Simulation summary

formula & case & method & remark & result \\
\hline
amorphous InGaZnO4 & O atom (bonded to 2 Ga and 1 Zn; 3.00 Å from the defect) at an O vacancy (charge 0; the missing O was bonded to 1 In, 1 Ga and 2 Zn; nearest metals Ga at 1.5 Å, Zn at 1.7 Å, In at 2.3 Å, Zn at 2.6 Å and Zn at 3.3 Å) & DFT (r2SCAN) & such values missed their lab check; a learned potential made the glass & ¹⁷O quadrupole coupling constant (C_Q) 6.04 MHz; asymmetry parameter of the nuclear quadrupole interaction 0.45 \\
amorphous multicomponent oxide with In, Ga and Zn cations in a mole ratio of 10:1:1 & O atom (bonded to 4 In at 2.17 to 2.36 Å), pristine, quenched model 4 & DFT (r2SCAN) & such values missed their lab check; a learned potential made the glass & ¹⁷O quadrupole coupling constant (C_Q) 2.44 MHz; asymmetry parameter of the nuclear quadrupole interaction 0.68 \\
amorphous multicomponent oxide with In, Ga and Zn cations in a mole ratio of 1:2:1 & O atom (bonded to 4 Zn; 2.68 Å from the defect) at interstitial H (charge +1; as a hydroxyl; nearest metals Zn at 2.4 Å, Zn at 2.5 Å, Zn at 2.7 Å, Ga at 3.1 Å and Ga at 3.1 Å) & DFT (r2SCAN) & such values missed their lab check; a learned potential made the glass & ¹⁷O quadrupole coupling constant (C_Q) 2.57 MHz; asymmetry parameter of the nuclear quadrupole interaction 0.71 \\
amorphous ternary oxide containing gallium and zinc in a mole ratio of 2 to 1 & O atom (bonded to 2 Ga and 1 Zn at 1.81 to 1.93 Å), pristine, quenched model 2 & LAK on r2SCAN geometries & such values missed their lab check; a learned potential made the glass & ¹⁷O quadrupole coupling constant (C_Q) 5.41 MHz \\